Compound & Symmetry & Case & Functional & Result \\
\hline
BaPbGa₄O₈ & Pm, No. 6 & - & r2SCAN meta-GGA & formation energy -2.2 eV per atom \\
Ga₅Al₃P₆As₂ & Cm, No. 8 & - & rSCAN & calculated band gap 1.8 eV \\
Rb2NbI6 & Fm-3m & - & rSCAN & volume 42 Å³ per atom \\
MoTi₃S₄Se₄ & P3m1, No. 156 & - & r2SCAN+rVV10 & calculated band gap 0.0 eV \\
WRuCoAl & Pmmm & - & PET-OMat-S (machine-learned potential) & shear modulus (Hill average) 83.60 GPa; Young's modulus (Hill average) 223.6 GPa; Poisson's ratio (Hill average) 0.338; longitudinal speed of sound in a polycrystal 5.515 km/s; transverse speed of sound in a polycrystal 2.731 km/s; elastic Debye temperature 381.1 K \\
Ti₄FeCo₃ & P4/mmm, No. 123 & - & DFT (PBEsol) & density of states within about 0.2 eV of the Fermi level 0.965 states/eV per atom; spin polarisation near the Fermi level 16.56 %; largest spin moment on one atom 0.825 μB \\
Cu2HgGeSeS2Te & Cm & - & PET-OMAD-S (machine-learned potential) & bulk modulus 63 GPa \\
Ba3In2O6 & I4/mmm & +0.75% uniaxial strain along [100] & r2SCAN meta-GGA & electron effective mass 0.35 electron masses \\